DFT results

compound & space group & theory & minimum optical phonon frequency ω$_{min}$ at the Γ point (imaginary modes negative) [cm-1] \\
\hline
Sr2AgAs & Fm-3m & PBEsol & 72.56 \\
CuGaSn2O6 & R3 & r2SCAN & 90.53 \\